* bare tungsten(110), MoOCl4 adsorbed on a full inhibitor layer of butanal (bound by butanal → C4H7O* + ½ H2; 4.0 per nm²), lateral cell area: 1.48 nm²: rev-vdW-DF2//r2SCAN+rVV10 (remark: not checked against measurements; it binds more strongly between the inhibitors; the adsorbed precursor is ionized, so this holds only at about one per cell) adsorption energy for molecular (undissociated) adsorption, negative if favorable -1.06 eV
* an O vacancy near the interface of amorphous Hf0.5Zr0.5O2 on amorphous SiO2, 5.6 Å into the amorphous Hf0.5Zr0.5O2 from interface 1, at a site bonded to 3 Zr: HISS (remark: one site in one model; not converged with the cell's size; the same calculation in HSE06 missed its lab check) effective U for charge state 0 0.39 eV, effective U for charge state -1 0.10 eV
* 180° (110) wall between ferroelectric domains of Pca21 orthorhombic HfO2, a twin that exchanges a and b, by the operation (b,a,-c): HSE06 on r2SCAN+rVV10 geometries (remark: not checked against measurements) EDW 508 mJ/m², DW motion barrier for a uniform one-step displacement of the whole wall, O confined to its cation tetrahedron 105.8 mJ/m²
* Ba-doped SrTiO3 perovskite (1 Ba replacing Sr per 4 f.u.), (001) film at -2% biaxial strain, space group Cmm2, pseudocubic axes a ≤ b: DFT (PBEsol) (remark: the same calculation in PBEsol on the r2SCAN+rVV10 structure missed its lab check; for one orientation of the dopants) electronic contribution to the permittivity along a 6.25, electronic dielectric constant ε∞ along b 6.20, c-axis electronic dielectric constant 5.55
* cubic scandia [Ia-3], H in an interstitial position (H_i), charge +1, atom: Sc with 6 O at 2.06 to 2.20 Å and 1 H at 2.15 Å, 2.1 Å from the defect: PBEsol ΔSCF on r2SCAN geometries (remark: such values missed their lab check, which had only other elements) Sc 2p core-level shift relative to the same site in the perfect crystal 0.23 eV, Sc 2p core-level binding energy shift relative to the average over Sc sites in the perfect crystal 0.20 eV
* CH3C(CH)OH adsorbed on Al/Co-terminated CoAl(110): optB88-vdW//rev-vdW-DF2 (remark: the same calculation in rev-vdW-DF2 missed its lab check) reaction energy to form it from the gases CH4, H2O and H2 2.22 eV
* silicon (Si), Nb in an interstitial position (Nb_i), spin state with total moment 2 μB for defect charge +1 and 1 μB for defect charge 0: DFT (r2SCAN) (remark: this method missed its lab check) trap level Et − Ev (+/0) 0.32 eV, trap depth Ec − Et (+/0) 0.45 eV; vs measured: Si (Fd-3m): defect level above the valence band 0.62 eV (for Nb, donor, interstitial), defect level below the conduction band 0.62 eV (single crystal, for Nb, donor, interstitial, DLTS)
* the aqueous oxidation of the Ge-Si bond of Ge(GeH3)(SiH3)(OH)-SiH3 (a cluster model of SiGe) by H2O2, 3 further explicit waters, etchant at 1 mol/L, multistep oxidation: LC-ωPBE-D3(BJ)/SMD//B3LYP-D4 (remark: this method missed its lab check; the change with temperature is unreliable; ωB97M-V's barriers for Ge and SiGe are far above those from measured etch rates) log10 of the per-bond transition state theory rate in s⁻¹ at 80 °C in 1 M etchant -5.6
* IGZO (InGaZnO4) [P2/m], H diffusing interstitially, with its cations ordered, path: the lowest for long-range travel along one line, charge +1: DFT (r2SCAN) (remark: a rival form or path lies close; not checked against measurements) Em(ΔV/V0 = -1.5%, hydrostatic strain) 0.364 eV, Em(ΔV/V0 = +1.5%, hydrostatic strain) 0.381 eV, diffusion barrier at -2% equibiaxial strain in the (001) plane 0.255 eV, diffusion barrier at +2% equibiaxial strain in the (001) plane 0.432 eV, diffusion barrier under uniaxial [100] loading, strain -1% 0.352 eV, diffusion barrier under uniaxial [100] loading, strain +1% 0.395 eV
* gold (Au) [Fm-3m], exchange of a solute Fe atom with a neighboring Au vacancy, hop length 2.92 Å, hop vector (0, 0.5, 0.5) in units of the lattice vectors a, b, c: r2SCAN + a wind-force scattering model (remark: this method missed its lab check; rough, as its electronic state may switch along the path; the functionals differ widely) electromigration wind-force coefficient K, Z*_wind × ρ, with j parallel to the jump vector (negative = force in the direction of electron flow) -121 μΩ cm
* hydroxylated (101) face of α-cristobalite (SiO2) bearing 4.9 Q³ silanols per nm², etch step (*O)SiF3 + CHF3(g) → *OCHF2 + SiF4(g) (CHF3 breaking the last Si-O back bond; once the site has reacted with 2 HF), periodic slab with a lateral area of 1.63 nm²: r2SCAN+rVV10 (remark: this method missed its lab check on barriers) barrier height ΔE‡ above the adsorbed pre-reaction complex 2.47 eV, transition-state energy relative to the separated reactants 2.09 eV, backward activation energy Ea,b (adsorbed products as reference) 2.64 eV, largest forward energy span between any two states of the reaction profile, including desorption 2.47 eV
* wurtzite GaN [P63mc], Si on Ga's site, charge +1, C3v symmetry, local vibrational mode: the 3rd highest of 5, mainly a stretch of N-Si: RPBE at r2SCAN's lattice (remark: may lie within the host's longitudinal optical band) harmonic vibrational wavenumber 759 1/cm
* a-InGaZnO (In:Ga:Zn = 2:1:2), metal with a share of the trapped electrons at interstitial H (charge -1; with two electrons trapped on metals): LAK ΔSCF on r2SCAN geometries (remark: not checked against measurements; a learned potential made the glass; without the cell's charged background, about 0.2 eV higher per unit of positive charge; some sites may ionize in a larger cell; most sites include a lasting rearrangement of the glass; most sites are probably less stable than at charge +1) mean Zn 2p core-level binding-energy shift over 9 Zn sites (relative to the Zn mean in the defect-free film) -0.14 eV, minimum Zn 2p core-level binding-energy shift over 9 Zn sites (relative to the Zn mean in the defect-free film) -0.86 eV, shift in Zn 2p core-electron binding energy (ΔCEBE) from the Zn average of the film without defects, maximum of 9 zinc sites 0.24 eV
* c-[C(CH)CHCHCHCH]* + O* → c-[C(C)CHCHCHCH]* + OH* on Rh(111): RPBE//rev-vdW-DF2 (remark: not checked against measurements) ΔE_rxn (species adsorbed separately) 0.34 eV
* gaseous [SiCl2]2: PBE0-D3(BJ) molecular dipole 1.48 D, highest occupied molecular orbital (HOMO) energy -7.07 eV, calculated HOMO/LUMO gap, ΔEH-L 3.42 eV, zero-point correction 20.4 kJ/mol, absolute entropy at 298 K (standard state) 410 J/(mol K), harmonic IR peak position of the most intense band 570 1/cm
* wurtzite ZnO with La on 4.17% of the cation sites and compensating vacancies on 2.08% of the cation sites, stress-free, one quasi-random Zn45La2O48 cell: DFT-LDA (remark: not checked against measurements) electromechanical coupling coefficient k_t² 9.8 %
* cyclopentadiene dehydrogenation (CpH* → (Cp)* + H*) on Mo(110): harmonic transition-state theory on r2SCAN+rVV10//rev-vdW-DF2 (remark: the same calculation in rev-vdW-DF2 missed its lab check on barriers) log10 of the rate constant of the forward reaction in s⁻¹ at 200 °C 12.0, log10 of the rate constant of the forward reaction in s⁻¹ at 300 °C 12.2, log10 of the rate constant of the forward reaction in s⁻¹ at 400 °C 12.4, lg(k_rev/s⁻¹) at 300 °C, site-normalised, unit coverages 4.7, reactive sticking coefficient at 300 °C (log10) 0.0
* a-InGaZnO (In:Ga:Zn = 3:1:2), O atom (bonded to 4 In; 2.78 Å from the defect) at interstitial H (charge +1; as a hydroxyl; nearest metals In at 2.4 Å, In at 2.6 Å, In at 2.8 Å, In at 2.9 Å and In at 3.4 Å): DFT (r2SCAN) (remark: such values missed their lab check; a learned potential made the glass) ¹⁷O quadrupolar coupling constant C_Q 1.79 MHz, η (EFG) 0.65
* gas-phase abstraction Cu(iPr-amd) + H → Cu(CH3CH(CH3)NC(CH2)NCH(CH3)CH3) + H2, iPr-amd: N,N'-diisopropylacetamidinate: ωB97M-V//ωB97X-D3(BJ) (remark: this method missed its lab check on activation energies) doublet TS enthalpy relative to isolated reactants (T = 298 K) 30.8 kJ/mol
* F at the coincidence interface of Ir(111) with TiN(001), one solute atom per 1.02 nm², matched at 16:11 surface cells, rotated by 4.3°, TiN strained by 3.6% and 0.3%: DFT (r2SCAN) (remark: this method missed its lab check; an idealized interface, with no sites tried inside the TiN) Δ(2γ_int) per solute atom in the Rice-Wang model, solute on the Ir fracture surface (negative = embrittling) -1.68 eV, work of separation with solute minus that without, per area (solute on the Ir side of the fracture) -0.26 J/m²
* antipolar orthorhombic (Pbca) HfO2 with Y on 12.5% of the cation sites and Ta on 12.5% of the cation sites, stress-free, one quasi-random Hf24Y4Ta4O64 cell: DFT-LDA (remark: not checked against measurements) minimum pseudocubic lattice parameter 4.970 Å, intermediate edge length of the pseudocubic cell 5.024 Å, longest pseudocubic lattice constant 5.187 Å
* 4H-silicon carbide, pair made of B incorporated on the C sublattice and O in an interstitial position (B_C–O_i), lowest-energy configuration for each charge state: DFT (r2SCAN) (remark: not checked against measurements) relaxation volume (charge state -1, electron reservoir at the VBM) 14.6 Å3, charge-state -1 relaxation volume, Fermi level pinned to the conduction band edge 14.2 Å3, change in formation energy per unit tensile biaxial strain in the (001) plane for charge state -1 with the Fermi level at the valence band maximum -433 meV/%, lowest slope of formation energy vs. tensile strain among defect orientations, uniaxial stress along [100], charge -1, Fermi level at the valence band maximum -232 meV/%, max. dE_f/dε over orientations (uniaxial stress ∥ [100], tensile ε > 0, q = -1, EF = E_VBM) -56 meV/%
* germanium (Ge), Bi–vacancy pair (Bi_Ge–V_Ge), spin state with total moment 1 μB for defect charge 0 and 2 μB for defect charge -1: HISS (remark: the spin is unsure; such values missed their lab check) ΔE_rel at q = 0, initial geometry q = -1 0.11 eV, Huang–Rhys factor in charge state 0, starting from the geometry of charge state -1 11, effective harmonic phonon energy of the q = 0 potential energy curve in the 0/-1 configuration coordinate diagram 10 meV, ΔE_rel at q = -1, initial geometry q = 0 0.14 eV, Huang–Rhys factor in charge state -1, starting from the geometry of charge state 0 12, effective harmonic phonon energy of the q = -1 potential energy curve in the 0/-1 configuration coordinate diagram 11 meV
* gas-phase dissociation SbMe2(SMe)⁺ → SbMe2 + SMe⁺: ωB97M-V//ωB97X-D3(BJ) (remark: not checked against measurements) reaction energy for dissociation at 0 K 3.81 eV
* single gas-phase pair of neutral H and Ba atoms, classical trajectories on the repulsive branch of the lowest potential curve found, at the stated c.m. energy: scalar-relativistic ωB97M-V (remark: not checked against measurements) momentum-transfer cross section at 100 eV 1.41 Å², momentum-transfer cross section at 300 eV 0.629 Å², momentum-transfer cross section at 1000 eV 0.224 Å², momentum-transfer cross section at 3000 eV 0.0729 Å²
* Al adatom on free-standing monolayer 2H-MoSe2: rev-vdW-DF2 (remark: such values missed their lab check) trap level Et − Ev (0/-) 1.77 eV, trap depth Ec − Et (0/-) -0.27 eV, defect level ε(0/-1) with respect to the vacuum level -3.77 eV
* bare NiAl(110), surface Al atom (bonded to 6 Ni and 3 Al, and to F of the adsorbate; 0.2 Å above the adsorbate-free surface's top heavy atom; one of 4 alike) beside intact adsorbed MoF6, coverage 1.08 per nm²: PBEsol ΔSCF on r2SCAN+rVV10 geometries (remark: its lab check passed, but had no case like this; partly dissociated, with a bond stretched by over 18%) Al 2p3/2 binding energy shift relative to the substrate peak 0.41 eV
* the reaction Al(acac)* → Al* + acac* on Ni(111), acac: acetylacetonate: optB88-vdW//rev-vdW-DF2 (remark: the same calculation in rev-vdW-DF2 missed its lab check) barrier height from the adsorbed reactant to the transition state 1.86 eV
* complex between the products MoO2Br and HBr of the gas-phase MoO2Br2 + H abstraction reaction, S = 1/2: r2SCAN-D4//ωB97X-D3(BJ) (remark: not checked against measurements) relative enthalpy at 298 K (vs. separated reactants) -39.9 kJ/mol
* pristine TiN(100), reaction [C4H10N]* + MoCl5 → Cl* + [C4H10N]MoCl4 at a full inhibitor layer of butylamine (bound by BuNH2 → C4H10N* + ½ H2; 5.6 per nm²), lateral cell area: 1.78 nm²: rev-vdW-DF2//r2SCAN+rVV10 (remark: not checked against measurements; in the adsorbed product the ligand only bridges to the surface) energy of the adsorbed products relative to the separated reactants -1.29 eV
* CH4/β-Si3N4(0001) with 6.0 OH and 6.0 NH per nm², not dissociated, surface concentration 0.67E14 cm-2: r2SCAN+rVV10 (remark: the surface is metastable, as it has a lower form) E_def,surf 0.00 eV, E(adsorbate in adsorbed geometry) − E(relaxed free adsorbate) 0.00 eV, adsorbate-surface interaction energy E_int at the adsorbed geometry -0.17 eV, nonlocal dispersion contribution to the adsorption energy -0.12 eV, change in zero-point energy upon adsorption 0.04 eV, largest harmonic wavenumber of the adsorbed species 3153 1/cm
* bare NiSi (010) substrate (Pnma axes, b < a, c), O atom (bonded to C, and to Si of the surface) of intact adsorbed CO2, surface coverage 0.89 nm⁻²: RPBE ΔSCF on r2SCAN+rVV10 geometries (remark: its lab check passed, but had no case like this; the thin slab distorts; the surface is metastable, as it has a lower form) O 1s binding energy (referenced to the Fermi level, calibrated to one measured line) 531.33 eV